Calculated properties

According to HSE12s, the (010) surface of Rb5H3Cl2 (C2/m) (6.5 Å film) (remark: doubtful: the cells may differ in a second way, such as a distortion that only some of them made, so their differences needn't come from the stated change) has a calculated minimum direct band gap of 3.366 eV.